compound, space group, theory, remark, formation energy from the elements [eV/atom]
Sn3Te2I2, C2/m, PET-OMAD-S (machine-learned potential), -, -0.43
ZnCd4S4Te, I-4, hybrid DFT (HSE06), -, -0.75
Hg3BeSe2Te2, Pmm2, DFT (r2SCAN), -, -0.28
HfPdCu, P4/nmm, hybrid DFT (HSE06), -, -0.59
TiSb2, P4/nmm, DFT (r2SCAN), -, -0.26
TiCr2CN2, P3m1, DFT (r2SCAN), -, -0.57
WTiN, C2/m, DFT (LDA), doubtful: it includes the strain energy of another functional's geometry, -1.13
KAgCaSeS, P-1, r2SCAN+D3(BJ), doubtful: it includes the strain energy of another functional's geometry, -1.33
Sr3PbTe4, Pmmm, DFT-PBEsol, -, -1.39
SrIrGe2, R-3m, DFT (r2SCAN), -, -0.59
BePbGe2P4, I-4, r2SCAN+D3(BJ), doubtful: it includes the strain energy of another functional's geometry, 0.07
BiInS3, P21/m, DFT (LDA), doubtful: it includes the strain energy of another functional's geometry, -0.55
AuSeCl, P-1, optPBE-vdW, -, -0.28
KBaSb, F-43m, DFT-PBEsol, -, -0.76
MgHgO2, R-3m, DFT-PBEsol, -, -1.60
CoPdAs, F-43m, hybrid DFT (HSE06), "doubtful: a missing or small moment may come from starting with too little spin, or none", -0.01
Sr3La3AlGa2Si3, C2, DFT-PBEsol, -, -0.54
AuInS2, I-42d, SCAN, doubtful: it includes the strain energy of another functional's geometry, -0.37
MgCd2HgS4, I-42m, DFT-PBEsol, -, -0.72
V5Ga, Cmmm, MS-B86bl, -, -0.16
Y2ZnIn3, Cm, BEEF-vdW, doubtful: it includes the strain energy of another functional's geometry, -0.37
In5AlAs2Sb4, P3m1, r2SCAN+SOC, -, -0.27
In4AuSb2As3, Imm2, rev-vdW-DF2, -, -0.01
Mg2LaZnHg, Cmcm, optB86b-vdW, doubtful: it includes the strain energy of another functional's geometry, -0.32